At the r2SCAN+rVV10 level, the antipolar Pbca phase of HfO2 with Tb substituted on 6.25% of the cation sites and 1.56% of the O sites vacant for charge compensation (fully relaxed, single Hf30Tb2O63 SQS) shows a mean Bader charge of Tb of 2.21 e, a mean Bader charge of Hf of 2.73 e and a mean Bader charge of O of -1.37 e.